First-principles data

We ran MACE-MPA-0 (machine-learned potential) on orthorhombic Ga<sub>2</sub>Al<sub>3</sub>N<sub>4</sub>As (No. 44) (remark: without LO-TO splitting) and found that its highest-frequency Γ mode without LO–TO splitting is 682 1/cm.
When rhombohedral LiBiO<sub>3</sub> (No. 148) (at the lattice parameters of LiNbO<sub>3</sub>) is calculated with DFT-PBEsol (remark: without LO-TO splitting), the highest-frequency Γ mode without LO–TO splitting is 605 1/cm.